CO2 adsorbed on Ge(100)-(2×1), with one Cl on each dimer atom, coverage 0.78 per nm², intact / r²SCAN+rVV10 / shortest nonbonded distance from adsorbate O to surface Ge 3.10 Å / largest change in C-O bond length on adsorption 0.008 Å